Calculated properties

Formula & Symmetry & System & Method & Remark & Result \\
\hline
MgNi$_{4}$O$_{8}$ & R-3m & temperature: 300, mass of: Mg, mass: 87.6 & Boltzmann equation in r²SCAN+U, with Mg's mass set to 87.6 & without scattering by spins & mean lattice thermal conductivity at 300 K by the Boltzmann equation in r2SCAN+U, with one element's mass changed 21.38 W/(m K); lattice thermal conductivity in its best direction at 300 K by the Boltzmann equation in r2SCAN+U, with one element's mass changed 27.81 W/(m K); lattice thermal conductivity in its worst direction at 300 K by the Boltzmann equation in r2SCAN+U, with one element's mass changed 8.50 W/(m K); ratio of the best direction's lattice thermal conductivity to the worst's at 300 K by the Boltzmann equation in r2SCAN+U, with one element's mass changed 3.27; mean lattice thermal conductivity with one isotope of each element at 300 K by the Boltzmann equation in r2SCAN+U, with one element's mass changed 22.62 W/(m K); lattice thermal conductivity along a at 300 K by the Boltzmann equation in r2SCAN+U, with one element's mass changed 27.81 W/(m K) \\
FeSbO$_{4}$ & I4$_{1}$md & temperature: 300, mass of: Sb, mass: 192.2 & Boltzmann equation in r²SCAN+U, with Sb's mass set to 192.2 & without scattering by spins & mean lattice thermal conductivity at 300 K by the Boltzmann equation in r2SCAN+U, with one element's mass changed 20.39 W/(m K); lattice thermal conductivity in its best direction at 300 K by the Boltzmann equation in r2SCAN+U, with one element's mass changed 22.23 W/(m K); lattice thermal conductivity in its worst direction at 300 K by the Boltzmann equation in r2SCAN+U, with one element's mass changed 19.48 W/(m K); ratio of the best direction's lattice thermal conductivity to the worst's at 300 K by the Boltzmann equation in r2SCAN+U, with one element's mass changed 1.14; mean lattice thermal conductivity with one isotope of each element at 300 K by the Boltzmann equation in r2SCAN+U, with one element's mass changed 20.54 W/(m K); lattice thermal conductivity along a at 300 K by the Boltzmann equation in r2SCAN+U, with one element's mass changed 19.48 W/(m K) \\
Lu$_{2}$NiMnO$_{6}$ & P2$_{1}$/c & temperature: 300, mass of: O, mass: 4.0 & Boltzmann equation in r²SCAN+U, with O's mass set to 4 & without scattering by spins & mean lattice thermal conductivity at 300 K by the Boltzmann equation in r2SCAN+U, with one element's mass changed 11.59 W/(m K); lattice thermal conductivity in its best direction at 300 K by the Boltzmann equation in r2SCAN+U, with one element's mass changed 12.73 W/(m K); lattice thermal conductivity in its worst direction at 300 K by the Boltzmann equation in r2SCAN+U, with one element's mass changed 10.44 W/(m K); ratio of the best direction's lattice thermal conductivity to the worst's at 300 K by the Boltzmann equation in r2SCAN+U, with one element's mass changed 1.22; mean lattice thermal conductivity with one isotope of each element at 300 K by the Boltzmann equation in r2SCAN+U, with one element's mass changed 11.74 W/(m K); lattice thermal conductivity along a at 300 K by the Boltzmann equation in r2SCAN+U, with one element's mass changed 11.34 W/(m K) \\
PbVO3 & P4mm & temperature: 300, mass of: Pb, mass: 51.0 & Boltzmann equation in r²SCAN+U, with Pb's mass set to 51 & without scattering by spins & mean lattice thermal conductivity at 300 K by the Boltzmann equation in r2SCAN+U, with one element's mass changed 12.47 W/(m K); lattice thermal conductivity in its best direction at 300 K by the Boltzmann equation in r2SCAN+U, with one element's mass changed 15.18 W/(m K); lattice thermal conductivity in its worst direction at 300 K by the Boltzmann equation in r2SCAN+U, with one element's mass changed 7.04 W/(m K); ratio of the best direction's lattice thermal conductivity to the worst's at 300 K by the Boltzmann equation in r2SCAN+U, with one element's mass changed 2.16; mean lattice thermal conductivity with one isotope of each element at 300 K by the Boltzmann equation in r2SCAN+U, with one element's mass changed 12.48 W/(m K); lattice thermal conductivity along a at 300 K by the Boltzmann equation in r2SCAN+U, with one element's mass changed 15.18 W/(m K) \\
MgMo$_{2}$O$_{4}$ & Fd-3m & temperature: 300, mass of: Mg, mass: 200.0 & Boltzmann equation in r²SCAN+U, with Mg's mass set to 200 & without scattering by spins & mean lattice thermal conductivity at 300 K by the Boltzmann equation in r2SCAN+U, with one element's mass changed 19.87 W/(m K); lattice thermal conductivity in its best direction at 300 K by the Boltzmann equation in r2SCAN+U, with one element's mass changed 19.87 W/(m K); lattice thermal conductivity in its worst direction at 300 K by the Boltzmann equation in r2SCAN+U, with one element's mass changed 19.87 W/(m K); ratio of the best direction's lattice thermal conductivity to the worst's at 300 K by the Boltzmann equation in r2SCAN+U, with one element's mass changed 1.00; mean lattice thermal conductivity with one isotope of each element at 300 K by the Boltzmann equation in r2SCAN+U, with one element's mass changed 21.65 W/(m K); lattice thermal conductivity along a at 300 K by the Boltzmann equation in r2SCAN+U, with one element's mass changed 19.87 W/(m K) \\
Ni$_{2}$Ge$_{3}$O$_{8}$ & C2/m & temperature: 300, grain: 50, mass of: Ni, mass: 235.0 & Boltzmann equation in r²SCAN+U, with Ni's mass set to 235 & without scattering by spins & mean lattice thermal conductivity at 300 K by the Boltzmann equation in r2SCAN+U, with one element's mass changed 13.64 W/(m K); lattice thermal conductivity in its best direction at 300 K by the Boltzmann equation in r2SCAN+U, with one element's mass changed 16.37 W/(m K); lattice thermal conductivity in its worst direction at 300 K by the Boltzmann equation in r2SCAN+U, with one element's mass changed 11.74 W/(m K); ratio of the best direction's lattice thermal conductivity to the worst's at 300 K by the Boltzmann equation in r2SCAN+U, with one element's mass changed 1.39; mean lattice thermal conductivity with one isotope of each element at 300 K by the Boltzmann equation in r2SCAN+U, with one element's mass changed 14.24 W/(m K); lattice thermal conductivity along a at 300 K by the Boltzmann equation in r2SCAN+U, with one element's mass changed 11.83 W/(m K) \\
CaCu$_{2}$O$_{4}$ & I4$_{1}$/a & temperature: 300, mass of: Ca, mass: 200.6 & Boltzmann equation in r²SCAN+U, with Ca's mass set to 200.6 & - & mean lattice thermal conductivity at 300 K by the Boltzmann equation in r2SCAN+U, with one element's mass changed 10.70 W/(m K); lattice thermal conductivity in its best direction at 300 K by the Boltzmann equation in r2SCAN+U, with one element's mass changed 11.97 W/(m K); lattice thermal conductivity in its worst direction at 300 K by the Boltzmann equation in r2SCAN+U, with one element's mass changed 10.06 W/(m K); ratio of the best direction's lattice thermal conductivity to the worst's at 300 K by the Boltzmann equation in r2SCAN+U, with one element's mass changed 1.19; mean lattice thermal conductivity with one isotope of each element at 300 K by the Boltzmann equation in r2SCAN+U, with one element's mass changed 10.90 W/(m K); mean width of the phonons, as a share of their frequency, at 300 K by the Boltzmann equation in r2SCAN+U, with one element's mass changed 1.15 % \\
Lu$_{3}$CuO$_{6}$ & P-1 & temperature: 300, mass of: Lu, mass: 69.7 & Boltzmann equation in r²SCAN+U, with Lu's mass set to 69.7 & - & mean lattice thermal conductivity at 300 K by the Boltzmann equation in r2SCAN+U, with one element's mass changed 8.68 W/(m K); lattice thermal conductivity in its best direction at 300 K by the Boltzmann equation in r2SCAN+U, with one element's mass changed 9.91 W/(m K); lattice thermal conductivity in its worst direction at 300 K by the Boltzmann equation in r2SCAN+U, with one element's mass changed 7.06 W/(m K); ratio of the best direction's lattice thermal conductivity to the worst's at 300 K by the Boltzmann equation in r2SCAN+U, with one element's mass changed 1.40; mean lattice thermal conductivity with one isotope of each element at 300 K by the Boltzmann equation in r2SCAN+U, with one element's mass changed 8.69 W/(m K); mean width of the phonons, as a share of their frequency, at 300 K by the Boltzmann equation in r2SCAN+U, with one element's mass changed 2.90 % \\
BiMg$_{2}$MnO$_{6}$ & P1 & temperature: 300, mass of: Bi, mass: 121.8 & Boltzmann equation in r²SCAN+U, with Bi's mass set to 121.8 & without scattering by spins & mean lattice thermal conductivity at 300 K by the Boltzmann equation in r2SCAN+U, with one element's mass changed 8.71 W/(m K); lattice thermal conductivity in its best direction at 300 K by the Boltzmann equation in r2SCAN+U, with one element's mass changed 9.82 W/(m K); lattice thermal conductivity in its worst direction at 300 K by the Boltzmann equation in r2SCAN+U, with one element's mass changed 7.05 W/(m K); ratio of the best direction's lattice thermal conductivity to the worst's at 300 K by the Boltzmann equation in r2SCAN+U, with one element's mass changed 1.39; mean lattice thermal conductivity with one isotope of each element at 300 K by the Boltzmann equation in r2SCAN+U, with one element's mass changed 8.75 W/(m K); lattice thermal conductivity along a at 300 K by the Boltzmann equation in r2SCAN+U, with one element's mass changed 9.02 W/(m K) \\
hübnerite (MnWO4) & - & temperature: 300, mass of: W, mass: 55.0 & Boltzmann equation in r²SCAN+U, with W's mass set to 55 & without scattering by spins & mean lattice thermal conductivity at 300 K by the Boltzmann equation in r2SCAN+U, with one element's mass changed 6.26 W/(m K); lattice thermal conductivity in its best direction at 300 K by the Boltzmann equation in r2SCAN+U, with one element's mass changed 9.08 W/(m K); lattice thermal conductivity in its worst direction at 300 K by the Boltzmann equation in r2SCAN+U, with one element's mass changed 4.03 W/(m K); ratio of the best direction's lattice thermal conductivity to the worst's at 300 K by the Boltzmann equation in r2SCAN+U, with one element's mass changed 2.25; mean lattice thermal conductivity with one isotope of each element at 300 K by the Boltzmann equation in r2SCAN+U, with one element's mass changed 6.27 W/(m K); lattice thermal conductivity along a at 300 K by the Boltzmann equation in r2SCAN+U, with one element's mass changed 5.70 W/(m K) \\
Cu$_{2}$CdO$_{4}$ & I4$_{1}$/a & temperature: 300, mass of: Cd, mass: 40.1 & Boltzmann equation in r²SCAN+U, with Cd's mass set to 40.1 & - & mean lattice thermal conductivity at 300 K by the Boltzmann equation in r2SCAN+U, with one element's mass changed 11.91 W/(m K); lattice thermal conductivity in its best direction at 300 K by the Boltzmann equation in r2SCAN+U, with one element's mass changed 14.23 W/(m K); lattice thermal conductivity in its worst direction at 300 K by the Boltzmann equation in r2SCAN+U, with one element's mass changed 10.75 W/(m K); ratio of the best direction's lattice thermal conductivity to the worst's at 300 K by the Boltzmann equation in r2SCAN+U, with one element's mass changed 1.32; mean lattice thermal conductivity with one isotope of each element at 300 K by the Boltzmann equation in r2SCAN+U, with one element's mass changed 12.02 W/(m K); mean width of the phonons, as a share of their frequency, at 300 K by the Boltzmann equation in r2SCAN+U, with one element's mass changed 1.32 % \\
CaAg$_{2}$O$_{4}$ & I4$_{1}$/a & temperature: 300, mass of: Ca, mass: 200.6 & Boltzmann equation in r²SCAN+U, with Ca's mass set to 200.6 & - & mean lattice thermal conductivity at 300 K by the Boltzmann equation in r2SCAN+U, with one element's mass changed 8.05 W/(m K); lattice thermal conductivity in its best direction at 300 K by the Boltzmann equation in r2SCAN+U, with one element's mass changed 8.63 W/(m K); lattice thermal conductivity in its worst direction at 300 K by the Boltzmann equation in r2SCAN+U, with one element's mass changed 7.76 W/(m K); ratio of the best direction's lattice thermal conductivity to the worst's at 300 K by the Boltzmann equation in r2SCAN+U, with one element's mass changed 1.11; mean lattice thermal conductivity with one isotope of each element at 300 K by the Boltzmann equation in r2SCAN+U, with one element's mass changed 8.18 W/(m K); mean width of the phonons, as a share of their frequency, at 300 K by the Boltzmann equation in r2SCAN+U, with one element's mass changed 1.06 % \\
BaMn2(PO4)2 & R-3 & temperature: 300, mass of: Ba, mass: 40.0 & Boltzmann equation in r²SCAN+U, with Ba's mass set to 40 & without scattering by spins & mean lattice thermal conductivity at 300 K by the Boltzmann equation in r2SCAN+U, with one element's mass changed 2.98 W/(m K); lattice thermal conductivity in its best direction at 300 K by the Boltzmann equation in r2SCAN+U, with one element's mass changed 3.60 W/(m K); lattice thermal conductivity in its worst direction at 300 K by the Boltzmann equation in r2SCAN+U, with one element's mass changed 1.73 W/(m K); ratio of the best direction's lattice thermal conductivity to the worst's at 300 K by the Boltzmann equation in r2SCAN+U, with one element's mass changed 2.08; mean lattice thermal conductivity with one isotope of each element at 300 K by the Boltzmann equation in r2SCAN+U, with one element's mass changed 2.98 W/(m K); lattice thermal conductivity along a at 300 K by the Boltzmann equation in r2SCAN+U, with one element's mass changed 3.60 W/(m K) \\
Ca$_{2}$TaMoO$_{6}$ & P2$_{1}$/c & temperature: 300, grain: 50, mass of: Ca, mass: 89.0 & Boltzmann equation in r²SCAN+U, with Ca's mass set to 89 & without scattering by spins & mean lattice thermal conductivity at 300 K by the Boltzmann equation in r2SCAN+U, with one element's mass changed 5.90 W/(m K); lattice thermal conductivity in its best direction at 300 K by the Boltzmann equation in r2SCAN+U, with one element's mass changed 6.16 W/(m K); lattice thermal conductivity in its worst direction at 300 K by the Boltzmann equation in r2SCAN+U, with one element's mass changed 5.71 W/(m K); ratio of the best direction's lattice thermal conductivity to the worst's at 300 K by the Boltzmann equation in r2SCAN+U, with one element's mass changed 1.08; mean lattice thermal conductivity with one isotope of each element at 300 K by the Boltzmann equation in r2SCAN+U, with one element's mass changed 5.94 W/(m K); lattice thermal conductivity along a at 300 K by the Boltzmann equation in r2SCAN+U, with one element's mass changed 5.90 W/(m K) \\
MgNb$_{4}$VO$_{12}$ & P1 & temperature: 300, mass of: Nb, mass: 180.9 & Boltzmann equation in r²SCAN+U, with Nb's mass set to 180.9 & without scattering by spins & mean lattice thermal conductivity at 300 K by the Boltzmann equation in r2SCAN+U, with one element's mass changed 6.09 W/(m K); lattice thermal conductivity in its best direction at 300 K by the Boltzmann equation in r2SCAN+U, with one element's mass changed 7.31 W/(m K); lattice thermal conductivity in its worst direction at 300 K by the Boltzmann equation in r2SCAN+U, with one element's mass changed 4.70 W/(m K); ratio of the best direction's lattice thermal conductivity to the worst's at 300 K by the Boltzmann equation in r2SCAN+U, with one element's mass changed 1.56; mean lattice thermal conductivity with one isotope of each element at 300 K by the Boltzmann equation in r2SCAN+U, with one element's mass changed 6.09 W/(m K); lattice thermal conductivity along a at 300 K by the Boltzmann equation in r2SCAN+U, with one element's mass changed 6.41 W/(m K) \\
Ca$_{2}$MgCl$_{6}$ & C2/m & temperature: 300, mass of: Cl, mass: 79.9 & Boltzmann equation in r²SCAN+U+rVV10, with Cl's mass set to 79.9 & - & mean lattice thermal conductivity at 300 K by the Boltzmann equation in r2SCAN+U, with one element's mass changed 1.65 W/(m K); lattice thermal conductivity in its best direction at 300 K by the Boltzmann equation in r2SCAN+U, with one element's mass changed 2.25 W/(m K); lattice thermal conductivity in its worst direction at 300 K by the Boltzmann equation in r2SCAN+U, with one element's mass changed 0.51 W/(m K); ratio of the best direction's lattice thermal conductivity to the worst's at 300 K by the Boltzmann equation in r2SCAN+U, with one element's mass changed 4.44; mean lattice thermal conductivity with one isotope of each element at 300 K by the Boltzmann equation in r2SCAN+U, with one element's mass changed 1.66 W/(m K); mean width of the phonons, as a share of their frequency, at 300 K by the Boltzmann equation in r2SCAN+U, with one element's mass changed 4.90 % \\